Compound	Symmetry	System	Method	Remark	Result	measured
AlBeBaI7	P21	-	r2SCAN+rVV10	-	magnetic moment 0.0 μB per atom	-
CrAuSeS	R3m	-	HSE	-	calculated band-gap energy 1.4 eV	-
KScS2	R-3m	-	r²SCAN	without LO-TO splitting	highest phonon wavenumber at q = 0 (without LO–TO splitting) 335 cm-1	-
Tl2Se3P2F12	P-1	-	r2SCAN+rVV10	-	volume 17 Å³ per atom	-
Li3Sn	R-3m	-	r²SCAN	-	bandwidth of hyperbolic dispersion 0.17 eV; C* (CIE L*C*h) 14; lightness L* 64; a* (+ red, − green) 11; CIE b* -8; lowest principal plasma energy 1.69 eV	-
PbOHBr	R3m	-	at 0 K, r2SCAN	-	max. clamped EO coefficient rij 20.29 pm/V; max. n³r^S 219.8 pm/V; maximum clamped EO figure of merit n³r/εr (εr in the field direction) 14.15 pm/V	-
β-HgAg2I4	-	-	r2SCAN+D4	-	closest approach in energy of the top valence band to the next lower band around the VBM 0.00 eV; effective hole mass mh* along the direction of smallest mass 0.94 m_e; mh* along the heaviest direction 0.96 m_e; energy separation to the next band at the valence band maximum 0.00 eV	-
Al2PdMg	Cmcm	nonmagnetic calculation	r²SCAN	-	volume 17 Å³ per atom	-
HgLi2I4	Pmm2	-	HSE	-	calculated direct band gap 1.19 eV; ρ_calc 4.64 g/cc; energy above the lowest-energy combination of other phases 94 meV per atom	-
CdSiP2 chalcopyrite	-	share: 18	PBE0 with 18% exact exchange	-	PBE0 gap (18% EXX) 2.26 eV	band gap 2.2 eV
AlBaH5	Pna21	-	r2SCAN+rVV10	-	volume 12 Å³ per atom	-
Na2CO3	Cc	-	PBE0	-	magnetic moment 0.0 μB per atom	-